[optB88-vdW//rev-vdW-DF2] CH2CCHCCH2 + O → CH2CCHCCH + OH reaction with all species adsorbed on Mo(111) (remark: not checked against measurements): reaction energy (each species adsorbed separately) = 0.40 eV
[optB88-vdW//rev-vdW-DF2] NH2 + O → NH + OH reaction with all species adsorbed on Ru(0001) (remark: not checked against measurements): reaction energy (each species adsorbed separately) = 0.08 eV